Q: What does r2SCAN give for perovskite PbRuO3 in Pnma?
A: The abs(m_spin) on Ru (SOC) is 1.10 μB, the abs(m_spin) on O (SOC) is 0.17 μB and the net spin magnetisation including spin-orbit coupling is 1.99 μB per formula unit.

Task: estimate the r2SCAN result for Ag2Mg3Sc in P6_3/mmc, #194.
Answer: partial DOS of Sc 3d states at E_F per eV and Sc atom 1.97 and partial DOS of Ag 4d states at E_F per eV and Ag atom 0.049

Q: What does r²SCAN+rVV10 give for C20H20Cl4CuN14 in P-1, #2?
A: The hull distance is 352 meV per atom, the cohesive energy is 4.68 eV per atom and the crystal density is 1.69 g/cc.

Task: estimate the r2SCAN result for RbDy(SO4)2 in Pnna.
Answer: electric field gradient V_zz at Rb 2.08 ×10²¹ V/m², η_Q(Rb) 0.77, Rb quadrupolar coupling magnitude 6.72 MHz, highest zero-field quadrupole resonance frequency of the Rb nuclei 3.68 MHz, electric field gradient V_zz at S 0.66 ×10²¹ V/m² and η_Q(S) 0.33